Calculated properties

At the r2SCAN ΔSCF level, a Ga atom (neighbours O at 1.81, 1.89, 2.01 and 2.15 Å; H at 1.67 Å; nearest metal Zn at 3.11 Å; 1.67 Å from the defect) at an O vacancy holding one H (charge -1; as H on metal; the missing O was bonded to 1 In and 2 Ga; nearest metals Ga at 1.7 Å, Ga at 1.8 Å, In at 2.5 Å, Ga at 3.4 Å and Zn at 3.4 Å) in amorphous InGaZnO₄ quenched at 270 K/ps (remark: not checked against measurements; a learned potential made the glass; metals trap two of the electrons, and in HSE06 such forms are almost never as stable as charge +1; includes a lasting rearrangement of the glass; without the cell's charged background, about 0.2 eV higher per unit of positive charge) shows a Ga 2p binding energy relative to the average for gallium in the defect-free film of 0.11 eV.